Calculations on the (201) surface of SrAuGa [Pnma] with r²SCAN (remark: perhaps lowered by a distortion) yield a surface energy σ of 0.8 J/m2.

Calculations on the (105) surface of AgAl2CuS4 [I-42m] with r²SCAN yield a surface energy σ of 0.6 J/m2.

Calculations on the (013) surface of OsTaZr [Imma] with r²SCAN yield a surface energy σ of 2.8 J/m2.

Calculations on the (105) surface of ScCo2Si2 [I4/mmm] (no spin) with r²SCAN yield a surface energy σ of 2.1 J/m2.

With r²SCAN, we obtain for the (10-11) surface of InMg2Pd3 [R-3m] a surface energy σ of 1.0 J/m2.

With r²SCAN, we obtain for the (111) surface of SbTa3 [Pm-3n] a surface energy σ of 2.2 J/m2.

Calculations on the (201) surface of Zr4CuP [P4/mcc] with r²SCAN yield a surface energy σ of 1.9 J/m2.

With r²SCAN, we obtain for the (031) surface of Al11Mn4 [P-1] a surface energy σ of 1.5 J/m2.

Calculations on the (112) surface of La4OSn2 [I4/mmm] with r²SCAN yield a surface energy σ of 0.7 J/m2.

With r²SCAN, we obtain for the (11-23) surface of As4S10 [R3c] a surface energy σ of 0.0 J/m2.

Calculations on the (112) surface of AgCaGa6 [P4/mmm] with r²SCAN yield a surface energy σ of 0.8 J/m2.

Calculations on the (114) surface of Ca3Ni4Si4 [Immm] (no spin) with PBEsol yield a surface energy σ of 1.2 J/m2.

Calculations on the (331) surface of IrNiSi [F-43m] (spin-restricted) with r²SCAN yield a surface energy σ of 2.3 J/m2.

Calculations on the (121) surface of BBaF5 [Pmn2_1] with r²SCAN yield a surface energy σ of 0.4 J/m2.

Calculations on the (111) surface of Os13Re3 [Amm2] with r²SCAN yield a surface energy σ of 2.8 J/m2.

Calculations on the (010) surface of Ca2GeS4 [Pnma] with r²SCAN yield a surface energy σ of 0.7 J/m2.

With r²SCAN, we obtain for the (102) surface of ordered ScIn0.5Al0.5 [P4/mmm] a surface energy σ of 1.2 J/m2.

With r²SCAN, we obtain for the (001) surface of O2Sc [C2/m] a surface energy σ of 1.2 J/m2.

With r²SCAN, we obtain for the (120) surface of NOTi4 [Fdd2] a surface energy σ of 2.2 J/m2.

Calculations on the (001) surface of ordered SnTe0.25S0.75 [P-1] with r²SCAN+rVV10 yield a surface energy σ of 0.2 J/m2.

With r²SCAN+rVV10, we obtain for the (100) surface of Cu2MgSnTe4 [I-4] a surface energy σ of 0.6 J/m2.

Calculations on the (110) surface of ordered CuIn0.5Al0.5Se2 [I-4] with r²SCAN+rVV10 yield a surface energy σ of 0.7 J/m2.

Calculations on the (0001) surface of BiO6RuTi [P312] with r²SCAN yield a surface energy σ of 0.6 J/m2.

Calculations on the (201) surface of YAlSe3 [Pm] with r²SCAN (remark: perhaps lowered by a distortion) yield a surface energy σ of 0.4 J/m2.

Calculations on the (221) surface of Mn3Ta5 [P-4m2] with r²SCAN yield a surface energy σ of 2.6 J/m2.

With r²SCAN, we obtain for the (332) surface of Fe8Mn [I4/mmm] a surface energy σ of 2.5 J/m2.

Calculations on the (120) surface of Sc3Cu [Pnma] with r²SCAN yield a surface energy σ of 1.5 J/m2.

With r²SCAN+rVV10, we obtain for the (10-2) surface of BaPd2S3 [P2_1/m] (remark: may be polar) a surface energy σ of 0.8 J/m2.

Calculations on the (211) surface of Mn5Ti4V3 [Amm2] with r²SCAN yield a surface energy σ of 2.4 J/m2.

Calculations on the (111) surface of AuK3Te [Cmcm] with r²SCAN yield a surface energy σ of 0.2 J/m2.

Calculations on the (110) surface of HfNTa2 [P4/nmm] with r²SCAN yield a surface energy σ of 2.2 J/m2.

Calculations on the (40-1) surface of La3Mg7Ir4 [C2/m] with r²SCAN yield a surface energy σ of 1.0 J/m2.